First-principles data

TaSi2 on InAs(110) was studied in r2SCAN, where its energy per unit interface area equals 1.59 J/m^2. Within r²SCAN+rVV10 with HSE06 band edges, the IrTe2/1L-WSe2 junction (remark: this method failed a lab check: a barrier's change between two contacts, against spectra) is found to have an n-type Schottky barrier of 1.21 eV and a p-type Schottky barrier of 0.537 eV. Within HSE06 with spin–orbit coupling, the ZnCdSe (Zn content 62.5%)/MgSTe (Te content 6.25%) heterojunction on a (001) Zn0.75Cd0.25Se substrate is found to have a conduction-band edge of MgS0.9375Te0.0625 above that of Zn0.625Cd0.375Se of 0.923 eV, a valence-band edge of Zn0.625Cd0.375Se above that of MgS0.9375Te0.0625 of 0.838 eV, a theoretical band gap of Zn0.625Cd0.375Se of 1.84 eV and a theoretical band gap of MgS0.9375Te0.0625 of 3.61 eV. Within r2SCAN, the SbW/amorphous HfO2 interface (remark: a learned potential made the glass) is found to have a vacuum work function of the separated metal slab of 4.39 eV and an unrelaxed work of adhesion of 0.308 J/m^2. Within r²SCAN+rVV10, ScAlO3(100) with a CaO(100) overlayer is found to have an ideal work of separation (W_sep) of 0.976 J/m^2, a shortest interatomic distance across the interface of 2.01 Å and an interface dipole of -1.51 eV. The (12-30) surface of Hf6CoGeSb (P-6) (no spin) was studied in r2SCAN, where its surface formation energy equals 1.88 J/m^2. the AuOs/amorphous Al2O3 interface was studied in r2SCAN (remark: a learned potential made the glass), where its vacuum work function of the separated metal slab equals 4.89 eV and its unrelaxed work of adhesion equals 0.497 J/m^2. Within r2SCAN, Fe8Co7B2 (P4/mbm) is found to have a net magnetic moment μ of 2.06 μB per atom.